Computed values

a shorted capacitor of polar (Pca21) HfO2 (001) between Ru(0001) electrodes (8 cation planes thick, hcp Ru strained to fit the film, abrupt single-domain model, polarization counted from cubic fluorite) was studied in PBEsol on r2SCAN+rVV10 geometries (remark: the same calculation in HSE06 missed its lab check; the electrode is strained by up to 6.4%), where its Schottky barrier for electrons Φ<sub>Bn</sub> (P away from the contact) equals 2.18 eV, its Φ<sub>n</sub> (P pointing toward the interface) equals 2.37 eV, its hole SBH at the interface on the tail side of the polarization vector equals 2.23 eV and its hole injection barrier at the electrode to which the polarization points equals 2.04 eV. a shorted capacitor of polar (Pca21) ZrO2 (001) between Ir(111) electrodes (8 cation planes thick, fcc Ir strained to fit the film, abrupt single-domain model, polarization counted from cubic fluorite) was studied in LDA on r2SCAN+rVV10 geometries (remark: the same calculation in HSE06 missed its lab check; the electrode is strained by up to 6.2%), where its Schottky barrier for electrons Φ<sub>Bn</sub> (P away from the contact) equals 2.21 eV, its Φ<sub>n</sub> (P pointing toward the interface) equals 1.94 eV, its hole SBH at the interface on the tail side of the polarization vector equals 1.60 eV and its hole injection barrier at the electrode to which the polarization points equals 1.88 eV. Within RPBE on r2SCAN+rVV10 geometries, t-BaTiO<sub>3</sub>(001) (space group P4mm) between Co-terminated CoAl(001) electrodes in short circuit (16 cation planes thick, ending in TiO2 below and BaO above, CsCl-type CoAl strained to fit the film, abrupt single-domain model, polarized away from the top interface) (remark: the same calculation in HSE06 missed its lab check; sensitive to spin; carriers spilled into the film in r2SCAN+rVV10, so barriers and fields reflect a pinned band edge, not the interface) is found to have a Schottky barrier for electrons Φ<sub>Bn</sub> (P away from the contact) of 0.43 eV, a Φ<sub>n</sub> (P pointing toward the interface) of -0.15 eV, a hole SBH at the interface on the tail side of the polarization vector of 1.47 eV and a hole injection barrier at the electrode to which the polarization points of 2.04 eV. a shorted capacitor of tetragonal (P4mm) PbTiO3 (001) between Pt(001) electrodes (16 cation planes thick, ending in TiO2 below and PbO above, fcc Pt strained to fit the film, abrupt single-domain model, polarized away from the top interface) was studied in HSE06 band edges on the r2SCAN+rVV10 line-up (remark: this method missed its lab check; a band edge is near the Fermi level in r2SCAN+rVV10, so carriers may spill into the film), where its Schottky barrier for electrons Φ<sub>Bn</sub> (P away from the contact) equals 1.66 eV, its Φ<sub>n</sub> (P pointing toward the interface) equals 0.56 eV, its hole SBH at the interface on the tail side of the polarization vector equals 1.23 eV and its hole injection barrier at the electrode to which the polarization points equals 2.33 eV. a short-circuited Al(111)/wurtzite Al<sub>0.67</sub>Sc<sub>0.33</sub>N(0001)/Al(111) capacitor (8 cation planes thick, ordered alloy with zigzag chains of the rarer cation, fcc Al strained to fit the film, abrupt single-domain model, with 1 N added for each outermost cation at its top interface, polarized away from the top interface) was studied in TASK on r2SCAN+rVV10 geometries (remark: the same calculation in HSE06 missed its lab check; an electrode reconstructed), where its Schottky barrier for electrons Φ<sub>Bn</sub> (P away from the contact) equals 2.02 eV, its Φ<sub>n</sub> (P pointing toward the interface) equals 1.42 eV, its hole SBH at the interface on the tail side of the polarization vector equals 1.76 eV and its hole injection barrier at the electrode to which the polarization points equals 2.36 eV. a short-circuited W(110)/wurtzite Al<sub>0.67</sub>Sc<sub>0.33</sub>N(0001)/W(110) capacitor (monodomain layer 6 cation planes thick, lower-fraction cation ordered into zigzag chains, abrupt junctions, bcc W strained to be commensurate with the layer) was studied in r2SCAN+rVV10 (remark: the same calculation in HSE06 missed its lab check; the film is so thin that its interfaces distort its middle), where its Schottky barrier for electrons Φ<sub>Bn</sub> (P away from the contact) equals 0.89 eV, its Φ<sub>n</sub> (P pointing toward the interface) equals 1.51 eV, its hole SBH at the interface on the tail side of the polarization vector equals 2.42 eV and its hole injection barrier at the electrode to which the polarization points equals 1.81 eV. Within PBEsol on r2SCAN+rVV10 geometries, the short-circuited TiN(111)/Pca2_1-Hf<sub>0.5</sub>Zr<sub>0.5</sub>O<sub>2</sub>(001)/TiN(111) heterostructure with each electrode terminated by its Ti plane (8 cation planes thick, ordered alloy, rock-salt TiN strained to fit the film, abrupt single-domain model, polarization counted from cubic fluorite, with 1 O removed for each outermost cation at its top interface, polarized toward the top interface) (remark: the same calculation in HSE06 missed its lab check; a band edge is near the Fermi level in r2SCAN+rVV10, so carriers may spill into the film) is found to have a Schottky barrier for electrons Φ<sub>Bn</sub> (P away from the contact) of 0.69 eV, a Φ<sub>n</sub> (P pointing toward the interface) of 0.19 eV, a hole SBH at the interface on the tail side of the polarization vector of 3.32 eV and a hole injection barrier at the electrode to which the polarization points of 3.82 eV. a wurtzite AlN(0001) film sandwiched between N-terminated HfN(111) electrodes under short-circuit conditions (thickness 8 cation planes, B1-HfN strained in plane to the ferroelectric, atomically sharp interfaces, monodomain) was studied in RPBE on r2SCAN+rVV10 geometries (remark: the same calculation in HSE06 missed its lab check), where its Schottky barrier for electrons Φ<sub>Bn</sub> (P away from the contact) equals 0.81 eV, its Φ<sub>n</sub> (P pointing toward the interface) equals 2.38 eV, its hole SBH at the interface on the tail side of the polarization vector equals 3.57 eV and its hole injection barrier at the electrode to which the polarization points equals 2.00 eV. a wurtzite Al<sub>0.67</sub>Sc<sub>0.33</sub>N(0001) film sandwiched between N-terminated HfN(111) electrodes under short-circuit conditions (8-cation-layer film, minority cations ordered in zigzag chains, NaCl-type HfN electrodes strained to the film's lattice, monodomain, sharp interfaces) was studied in TASK on r2SCAN+rVV10 geometries (remark: the same calculation in HSE06 missed its lab check; an electrode reconstructed), where its Schottky barrier for electrons Φ<sub>Bn</sub> (P away from the contact) equals 2.31 eV, its Φ<sub>n</sub> (P pointing toward the interface) equals 1.39 eV, its hole SBH at the interface on the tail side of the polarization vector equals 1.46 eV and its hole injection barrier at the electrode to which the polarization points equals 2.38 eV. a t-phase (P42/nmc) HfO<sub>2</sub>(100) capacitor with shorted top and bottom Mo(110) electrodes (8 cation planes thick, clamped to the polar phase's lattice, pseudocubic indices, fourfold axis in the plane along the polar phase's long axis, bcc Mo strained to fit the film, abrupt single-domain model) was studied in PBEsol with a finer k-mesh on r2SCAN+rVV10 geometries (remark: the same calculation in HSE06 missed its lab check), where its electron injection barrier (average of top and bottom contacts) equals 1.19 eV and its hole injection barrier averaged over the top and bottom electrodes equals 3.24 eV. Within RPBE on r2SCAN+rVV10 geometries, a wurtzite Al<sub>0.67</sub>Sc<sub>0.33</sub>N(0001) film sandwiched between Ta-terminated TaC(111) electrodes under short-circuit conditions (8-cation-layer film, minority cations ordered in zigzag chains, NaCl-type TaC electrodes strained to the film's lattice, monodomain, sharp interfaces) (remark: the same calculation in HSE06 missed its lab check; carriers spilled into the film in r2SCAN+rVV10, so barriers and fields reflect a pinned band edge, not the interface) is found to have a Schottky barrier for electrons Φ<sub>Bn</sub> (P away from the contact) of 0.75 eV, a Φ<sub>n</sub> (P pointing toward the interface) of -0.38 eV, a hole SBH at the interface on the tail side of the polarization vector of 1.83 eV and a hole injection barrier at the electrode to which the polarization points of 2.96 eV. a short-circuited metal-ferroelectric-metal capacitor of P4mm BaTiO<sub>3</sub>(001) with RuO<sub>2</sub>-terminated SrRuO<sub>3</sub>(001) as the metal (17 cation planes thick, ending in BaO, cubic perovskite SrRuO3 strained to fit the film, abrupt single-domain model, with La in place of all the outermost cations at its top interface, polarized away from the top interface) was studied in PBEsol on r2SCAN+rVV10 geometries (remark: the same calculation in HSE06 missed its lab check; sensitive to spin; a band edge is near the Fermi level in r2SCAN+rVV10, so carriers may spill into the film), where its Schottky barrier for electrons Φ<sub>Bn</sub> (P away from the contact) equals 0.20 eV, its Φ<sub>n</sub> (P pointing toward the interface) equals -0.03 eV, its hole SBH at the interface on the tail side of the polarization vector equals 1.63 eV and its hole injection barrier at the electrode to which the polarization points equals 1.86 eV. a shorted ferroelectric capacitor of (001)-oriented ZrO<sub>2</sub> (space group Pca2_1) with LaO-terminated LaNiO<sub>3</sub>(001) electrodes (8 cation planes thick, cubic perovskite LaNiO3 strained to fit the film, abrupt single-domain model, polarization counted from cubic fluorite) was studied in RPBE on r2SCAN+rVV10 geometries (remark: the same calculation in HSE06 missed its lab check; the electrode is strained by up to 5.7%; an electrode reconstructed), where its Schottky barrier for electrons Φ<sub>Bn</sub> (P away from the contact) equals 2.49 eV, its Φ<sub>n</sub> (P pointing toward the interface) equals 2.21 eV, its hole SBH at the interface on the tail side of the polarization vector equals 1.42 eV and its hole injection barrier at the electrode to which the polarization points equals 1.70 eV. Within r2SCAN+rVV10, a shorted capacitor of wurtzite AlN (0001) between Cu(110) electrodes (8 cation planes thick, fcc Cu strained to fit the film, abrupt single-domain model) (remark: the same calculation in HSE06 missed its lab check) is found to have a Schottky barrier for electrons Φ<sub>Bn</sub> (P away from the contact) of 3.76 eV, a Φ<sub>n</sub> (P pointing toward the interface) of 2.57 eV, a hole SBH at the interface on the tail side of the polarization vector of 1.13 eV and a hole injection barrier at the electrode to which the polarization points of 2.32 eV. t-BaTiO<sub>3</sub>(001) (space group P4mm) between Ni-terminated NiAl(001) electrodes in short circuit (16 cation planes thick, ending in TiO2 below and BaO above, CsCl-type NiAl strained to fit the film, abrupt single-domain model, polarized toward the top interface) was studied in r2SCAN+rVV10 (remark: the same calculation in HSE06 missed its lab check; a band edge is near the Fermi level in r2SCAN+rVV10, so carriers may spill into the film), where its Schottky barrier for electrons Φ<sub>Bn</sub> (P away from the contact) equals 0.28 eV, its Φ<sub>n</sub> (P pointing toward the interface) equals 0.25 eV, its hole SBH at the interface on the tail side of the polarization vector equals 1.95 eV and its hole injection barrier at the electrode to which the polarization points equals 1.98 eV. Within PBEsol with a finer k-mesh on r2SCAN+rVV10 geometries, a ferroelectric Pca2_1 HfO<sub>2</sub>(001) film sandwiched between Nb(110) electrodes under short-circuit conditions (monodomain film of 8 cation layers, body-centered cubic niobium strained to match it, abrupt interfaces, cubic fluorite as the nonpolar reference) (remark: the same calculation in HSE06 missed its lab check) is found to have a Schottky barrier for electrons Φ<sub>Bn</sub> (P away from the contact) of 1.30 eV, a Φ<sub>n</sub> (P pointing toward the interface) of 1.50 eV, a hole SBH at the interface on the tail side of the polarization vector of 3.11 eV and a hole injection barrier at the electrode to which the polarization points of 2.91 eV. a shorted capacitor of wurtzite GaN (0001) between Cu(111) electrodes (8 cation planes thick, fcc Cu strained to fit the film, abrupt single-domain model) was studied in PBEsol on r2SCAN+rVV10 geometries (remark: the same calculation in HSE06 missed its lab check; in GaN, electron barriers came out too high and hole barriers too low), where its Schottky barrier for electrons Φ<sub>Bn</sub> (P away from the contact) equals 0.82 eV, its Φ<sub>n</sub> (P pointing toward the interface) equals 0.90 eV, its hole SBH at the interface on the tail side of the polarization vector equals 1.09 eV and its hole injection barrier at the electrode to which the polarization points equals 1.01 eV. a wurtzite Al<sub>0.67</sub>Sc<sub>0.33</sub>N(0001) film sandwiched between Ti-terminated TiN(111) electrodes under short-circuit conditions (12-cation-layer film, minority cations ordered in zigzag chains, NaCl-type TiN electrodes strained to the film's lattice, monodomain, sharp interfaces) was studied in r2SCAN+rVV10 (remark: the same calculation in HSE06 missed its lab check; the electrode is strained by up to 5.6%), where its Schottky barrier for electrons Φ<sub>Bn</sub> (P away from the contact) equals 0.68 eV, its Φ<sub>n</sub> (P pointing toward the interface) equals 1.76 eV, its hole SBH at the interface on the tail side of the polarization vector equals 2.68 eV and its hole injection barrier at the electrode to which the polarization points equals 1.61 eV. Within HSE06 band edges on the r2SCAN+rVV10 line-up, a shorted capacitor of polar (Pca21) ZrO2 (001) between Ti(0001) electrodes (8 cation planes thick, hcp Ti strained to fit the film, abrupt single-domain model, polarization counted from cubic fluorite) (remark: this method missed its lab check; the film became distorted at an interface) is found to have a Schottky barrier for electrons Φ<sub>Bn</sub> (P away from the contact) of 1.08 eV, a Φ<sub>n</sub> (P pointing toward the interface) of 1.00 eV, a hole SBH at the interface on the tail side of the polarization vector of 4.45 eV and a hole injection barrier at the electrode to which the polarization points of 4.53 eV. Within r2SCAN+rVV10, a shorted capacitor of wurtzite AlN (0001) between Hf(0001) electrodes (8 cation planes thick, hcp Hf strained to fit the film, single domain) (remark: the same calculation in HSE06 missed its lab check; an interface reacted) is found to have a Schottky barrier for electrons Φ<sub>Bn</sub> (P away from the contact) of 2.39 eV, a Φ<sub>n</sub> (P pointing toward the interface) of 2.80 eV, a hole SBH at the interface on the tail side of the polarization vector of 2.55 eV and a hole injection barrier at the electrode to which the polarization points of 2.14 eV. a short-circuited metal-ferroelectric-metal capacitor of P4mm PbTiO<sub>3</sub>(001) with RuO<sub>2</sub>-terminated SrRuO<sub>3</sub>(001) as the metal (13 cation layers, PbO-terminated, cubic perovskite SrRuO<sub>3</sub> strained to match the film, abrupt interfaces, single domain) was studied in PBEsol with a finer k-mesh on r2SCAN+rVV10 geometries (remark: the same calculation in HSE06 missed its lab check; a band edge is near the Fermi level in r2SCAN+rVV10, so carriers may spill into the film), where its Schottky barrier for electrons Φ<sub>Bn</sub> (P away from the contact) equals 0.92 eV, its Φ<sub>n</sub> (P pointing toward the interface) equals -0.01 eV, its hole SBH at the interface on the tail side of the polarization vector equals 0.69 eV and its hole injection barrier at the electrode to which the polarization points equals 1.62 eV. a slab of Pca2_1 HfO<sub>2</sub>(001) in contact on both sides with the Si face of short-circuited CoSi<sub>2</sub>(001) electrodes (8 cation planes in the film, lattice mismatch taken up by straining the CaF2-type CoSi<sub>2</sub>, sharp-interface monodomain model, polarization relative to the cubic fluorite parent) was studied in PBEsol in Quantum ESPRESSO on r2SCAN+rVV10 geometries (remark: the same calculation in HSE06 missed its lab check; the electrode is strained by up to 5.6%), where its Schottky barrier for electrons Φ<sub>Bn</sub> (P away from the contact) equals 1.64 eV, its Φ<sub>n</sub> (P pointing toward the interface) equals 1.55 eV, its hole SBH at the interface on the tail side of the polarization vector equals 2.75 eV and its hole injection barrier at the electrode to which the polarization points equals 2.84 eV. Within RPBE on r2SCAN+rVV10 geometries, a ferroelectric Pca2_1 Hf<sub>0.5</sub>Zr<sub>0.5</sub>O<sub>2</sub>(111) film sandwiched between Ru(0001) electrodes under short-circuit conditions (6 cation planes thick, ordered alloy, hcp Ru strained to fit the film, abrupt single-domain model, polarization counted from cubic fluorite, with 1/2 O removed for each outermost cation at its top interface, polarized away from the top interface) (remark: the same calculation in HSE06 missed its lab check) is found to have a Schottky barrier for electrons Φ<sub>Bn</sub> (P away from the contact) of 1.42 eV, a Φ<sub>n</sub> (P pointing toward the interface) of 1.78 eV, a hole SBH at the interface on the tail side of the polarization vector of 2.69 eV and a hole injection barrier at the electrode to which the polarization points of 2.33 eV. Within PBEsol with a finer k-mesh on r2SCAN+rVV10 geometries, a ferroelectric Pca2_1 Hf<sub>0.5</sub>Zr<sub>0.5</sub>O<sub>2</sub>(001) film sandwiched between W(110) electrodes under short-circuit conditions (8-cation-layer ordered-alloy film, bcc-W electrodes strained to the film lattice, monodomain, sharp interfaces, P relative to cubic fluorite, topmost cation layer fully substituted with La, 1/2 O vacancies at the top interface per cation in that layer, P pointing toward the top electrode) (remark: the same calculation in HSE06 missed its lab check) is found to have a Schottky barrier for electrons Φ<sub>Bn</sub> (P away from the contact) of 1.29 eV, a Φ<sub>n</sub> (P pointing toward the interface) of 1.35 eV, a hole SBH at the interface on the tail side of the polarization vector of 2.74 eV and a hole injection barrier at the electrode to which the polarization points of 2.68 eV.